Formula & Space group & Method & Remark & Result \\
\hline
strontium copper zinc germanide Sr2CuZn4Ge3 & P-4m2, No. 115 & r2SCAN & - & mean atomic volume 20 Å^3/atom \\
yttrium silver nickel fluoride YAgNiF6 & P-31c, No. 163 & r2SCAN+U shifted to the HSE06 gap & - & ordinary index n_o at 589 nm (E ⊥ c) 1.54; index of refraction for c-polarized light (589 nm) 1.51 \\
MnGeOTe & P21/m, No. 11 & r2SCAN with spin–orbit coupling & - & magnetocrystalline anisotropy K 0.15 MJ/m³; magnetic anisotropy energy (MAE) 0.069 meV per magnetic atom \\
manganese iridium oxide MnIrO6 & C2, No. 5 & r2SCAN+rVV10 & - & average Bader volume of Mn 6.5 Å3; average Bader volume of Ir 10.1 Å3; average Bader volume of O 13.5 Å3 \\
potassium barium ruthenium oxide K3Ba2RuO6 & C2/m, No. 12 & r2SCAN & - & separation of the two highest valence bands in the VBM spin channel 0.01 eV \\
RbTlSiS3 & C2/m & r2SCAN+rVV10 & - & electron density-of-states effective mass 1.5 mₑ; effective density of states at the conduction band edge at 300 K 4.7e+19 per cm³; ΔE to next CB 0.98 eV; effective hole mass 1.1 mₑ; hole DOS mass m_dh 2.2 mₑ; effective density of states in the valence band at 300 K 8.3e+19 per cm³ \\
intermetallic Ca2Mg3Pd & R-3m, No. 166 & r2SCAN & - & Drude plasma energy ħΩ_p 5.07 eV; root-mean-square Fermi velocity 6.50 ×10⁵ m/s; ρ_0 × λ 13.9 ×10⁻¹⁶ Ω m²; ω_p,min 4.99 eV; largest intraband plasma frequency 5.12 eV; resistivity–mean free path product along the best axis 13.5 ×10⁻¹⁶ Ω m² \\
Ti2Ni2Cu3 & C2/m & r2SCAN & metallic, and in good metals electrons carry most of the heat & bulk/shear modulus ratio 2.79; longitudinal wave velocity 5.72 km/s; shear sound velocity 2.82 km/s; average speed of sound 3.16 km/s; characteristic Debye temperature Θ 407 K; κ_min 1.2 W/(m·K) \\
intermetallic Ca2Pd2Sn3 & C2/m, No. 12 & r2SCAN & - & N(E_F) including spin-orbit coupling 0.42 per eV per atom \\
cesium titanium iodide CsTiI3 & C2/c, No. 15 & r2SCAN+U+rVV10 & - & elastic stiffness C11 30.5 GPa; elastic stiffness C12 10.6 GPa; elastic stiffness C13 7.1 GPa; elastic stiffness C22 30.5 GPa; elastic stiffness C23 6.8 GPa; elastic stiffness C33 30.9 GPa \\
cesium lanthanum tin selenide CsLaSnSe3 & P21/m, No. 11 & r2SCAN+rVV10 & - & electron effective mass 0.45 mₑ \\
intermetallic Li2AuSn & F-43m, No. 216 & r2SCAN & - & Au 5d orbital occupancy per atom 9.7; normalized first moment of the occupied Au 5d projected density of states about E_F -4.94 eV; Sn 5s orbital occupancy per atom 1.5; normalized first moment of the occupied Sn 5s projected density of states about E_F -7.66 eV; Sn 5p orbital occupancy per atom 3.6; normalized first moment of the occupied Sn 5p projected density of states about E_F -2.74 eV \\
La8CoAg2 & C2/m & r2SCAN & - & La 5d orbital occupancy per atom 2.3; normalized first moment of the occupied La 5d projected density of states about E_F -1.19 eV; La 4f orbital occupancy per atom 0.1; normalized first moment of the occupied La 4f projected density of states about E_F -0.89 eV; Co 3d orbital occupancy per atom 7.7; normalized first moment of the occupied Co 3d projected density of states about E_F -1.99 eV \\
intermetallic Ca2YZn2 & P4/mbm, No. 127 & r2SCAN & - & wavelength of the dip in reflectivity 520 nm; reflectance at the dip 60 % \\
La6P2TeS3 & C2/m & r2SCAN+rVV10 & - & La 5d orbital occupancy per atom 2.0; La 4f orbital occupancy per atom 0.2; normalized first moment of the occupied La 4f projected density of states about E_F -2.45 eV; P 3p orbital occupancy per atom 3.8; normalized first moment of the occupied P 3p projected density of states about E_F -2.67 eV; Te 5s orbital occupancy per atom 1.5 \\
Sr3Fe2N4 & Pnna & r2SCAN & - & calculated electronic band gap 1.3 eV \\
Sc2Pd2Ga & C2/c & r2SCAN & metallic, and in good metals electrons carry most of the heat & bulk/shear modulus ratio 4.21; longitudinal wave velocity 4.65 km/s; shear sound velocity 1.98 km/s; average speed of sound 2.23 km/s; characteristic Debye temperature Θ 255 K; κ_min 0.70 W/(m·K) \\
As2TeSe2 & R3m & r2SCAN+rVV10 & - & elastic stiffness C11 103 GPa; elastic stiffness C12 33.8 GPa; elastic stiffness C13 20.5 GPa; elastic stiffness C33 41.2 GPa; elastic stiffness C44 17.1 GPa; elastic stiffness C14 -8.7 GPa \\
AuNpO5 & C2/m & r2SCAN shifted to the HSE06 gap & - & long-wavelength index of refraction 2.62; electronic part of the relative permittivity (ε_el) 6.87; 589 nm refractive index 2.93; long-wavelength Δn 0.625; refractive-index anisotropy at 589 nm 0.803; direct absorption onset at α = 1 μm⁻¹ 2.58 eV \\
MnFeO(BO3) & Pnma, No. 62 & r2SCAN+U & - & B–O nearest-neighbor distance 1.35 Å; Fe–O nearest-neighbor distance 2.01 Å; Mn–O nearest-neighbor distance 2.08 Å \\
Fr2LiCeCl6 & Fm-3m & r2SCAN+U & - & average Bader volume of Fr 42.4 Å3; average Bader volume of Li 3.9 Å3; average Bader volume of Ce 19.6 Å3; average Bader volume of Cl 33.7 Å3 \\
Nb2Fe3Zn & P63/mmc & r2SCAN & - & average QTAIM charge of Nb 0.80 e; average QTAIM charge of Fe -0.39 e; average QTAIM charge of Zn -0.44 e \\
K3(B12H12)Cl & R-3m, No. 166 & r2SCAN & - & average Bader volume of K 22.0 Å3; average Bader volume of B 6.6 Å3; average Bader volume of H 10.5 Å3; average Bader volume of Cl 38.7 Å3 \\
BaSrCa2Se4 & P2/m & r2SCAN+rVV10 & - & band gap pressure coefficient -47.0 meV/GPa; calculated band gap volume deformation potential 2.26 eV; calculated direct-gap volume deformation potential a_V 2.23 eV; incompressibility K 48.0 GPa \\